DFT results

Q: What does r2SCAN+U give for WFe$_{2}$MgSr$_{6}$O$_{14}$ (#5)?
A: The density is 5.73 g/cm³ and the energy relative to competing phases is 25 meV/atom.

Task: estimate the vdW-DF-cx result for PtSrBa (#166).
Answer: density 5.88 g/cm³, energy relative to competing phases 39 meV/atom and density of states at the Fermi energy 0.37 per eV per atom

Q: What does DFT (PBEsol) give for LiNbSiO5 (Cmme)?
A: The density is 3.76 g/cm³ and the energy relative to competing phases is 50 meV/atom.

Task: estimate the r2SCAN+rVV10 result for BiSb3Te6 (R3m).
Answer: density 6.66 g/cm³, energy relative to competing phases -3 meV/atom and cohesion energy 2.76 eV atom⁻¹

Task: estimate the rev-vdW-DF2 result for α-Bi$_{2}$Se$_{3}$.
Answer: density 7.49 g/cm³ and energy relative to competing phases -69 meV/atom
Experiment gives Bi2Se3 (R-3m) a density of 7.68 g/cm³ (paraguanajuatite, single crystal).

Task: estimate the r2SCAN meta-GGA result for Ca15AgIn31GeO64 (R3m).
Answer: density 5.59 g/cm³, energy relative to competing phases 39 meV/atom and cohesion energy 4.80 eV atom⁻¹

Q: What does r2SCAN+U give for RhFe$_{2}$BO$_{6}$ (#33)?
A: The density is 5.51 g/cm³ and the energy relative to competing phases is 20 meV/atom.

Task: estimate the r2SCAN meta-GGA result for BePd$_{2}$Li$_{2}$ (#71).
Answer: density 5.50 g/cm³, energy relative to competing phases 82 meV/atom, cohesion energy 3.40 eV atom⁻¹ and density of states at the Fermi energy 0.18 per eV per atom